| Crystal | System | Theory | Remark | Bader charge on the attacked Nb atom [e] | AIM charge on the departing oxygen atom [e] | Bader charge of the oxygen from the molecule [e] | Bader charge of the transferred hydrogen [e] |
|---|---|---|---|---|---|---|---|
| vitreous Nb2O5 | reaction Nb-O + H2O → Nb-OH + H-O of one molecule with one Nb-O bond, single typical site, bond length 1.91 Å, target Nb coordination: 5 O, leaving O coordination: 2 Nb, bond angle at O: 151°, evaluated for the reaction product | r2SCAN+rVV10 | a learned potential made the glass; other bonds change too; the attacked bond doesn't fully break | 2.70 | -1.30 | -1.26 | 0.66 |